We ran DFT-r2SCAN on CsCuS (Cmcm) and found that its energy of formation is -0.92 eV per atom.
We ran DFT-PBEsol on Ta2W2O11 (R-3m) (remark: doubtful: it includes the strain energy of another functional's geometry) and found that its energy of formation is -2.55 eV per atom.
We ran PET-OMat-S (machine-learned potential) on PdAu2Ag5 (Pbam) and found that its energy of formation is -0.08 eV per atom.
When BaSrCaLaTe4 (P2/m) is calculated with BEEF-vdW, the energy of formation is -1.68 eV per atom.
When Cu4Zn2Ge2SeS3Te4 (Cm) is calculated with optPBE-vdW (remark: doubtful: it includes the strain energy of another functional's geometry), the energy of formation is -0.28 eV per atom.
We ran HSE06+D3(BJ) on Nb10Se3O (Amm2) and found that its energy of formation is -0.62 eV per atom.
We ran DFT (LDA) on B2CS (I-42d) (remark: doubtful: it includes the strain energy of another functional's geometry) and found that its energy of formation is -0.28 eV per atom.
When SrAgCu2 (R3m) is calculated with PET-MAD-S 1.6 (machine-learned potential), the energy of formation is -0.07 eV per atom.
When ordered Hf0.5Zr0.5N (P321) is calculated with DFT (LDA) (remark: doubtful: it includes the strain energy of another functional's geometry), the energy of formation is -1.84 eV per atom.
We ran DFT-HSE06 on RbGeVCl6 (P312) (remark: doubtful: it includes the strain energy of another functional's geometry) and found that its energy of formation is -1.49 eV per atom.
We ran DFT-r2SCAN on Sc2VAsO8 (I-4m2) and found that its energy of formation is -2.84 eV per atom.
When Co3Ni2Ag3 (Cmmm) is calculated with PET-OMat-S (machine-learned potential), the energy of formation is 0.37 eV per atom.
When ordered Mg0.5Cd0.5I2 (P2/m) is calculated with rev-vdW-DF2, the energy of formation is -1.12 eV per atom.
When KNa2Au3As2 (R-3m) is calculated with DFT (LDA), the energy of formation is -0.41 eV per atom.
When Ti2V6C4AsP3 (Cm) is calculated with DFT-PBEsol, the energy of formation is -0.85 eV per atom.
When SrRuZnP (P4/nmm) is calculated with DFT-PBEsol, the energy of formation is -0.61 eV per atom.
When La9Ga4 (I4/m) is calculated with MACE-MPA-0 (machine-learned potential), the energy of formation is -0.40 eV per atom.
When ordered HfSe1.75S0.25 (Pm) is calculated with PET-OMat-S+D3(BJ) (machine-learned potential), the energy of formation is -1.38 eV per atom.
When V4MnAl (P4/mmm) is calculated with DFT-PBEsol, the energy of formation is -0.12 eV per atom.
When MgPb6S7 (C2/m) is calculated with DFT-r2SCAN, the energy of formation is -0.81 eV per atom.
We ran DFT-r2SCAN on KSrRhH6 (F-43m) and found that its energy of formation is -0.57 eV per atom.
We ran DFT-PBEsol on Mn2Co3Si (Cmmm) and found that its energy of formation is -0.27 eV per atom.
When Be2HgZnTe4 (P3m1) is calculated with r2SCAN+SOC (remark: doubtful: it includes the strain energy of another functional's geometry), the energy of formation is -0.35 eV per atom.
We ran DFT-PBEsol on SnGe2Te3 (P2_1/m) and found that its energy of formation is -0.09 eV per atom.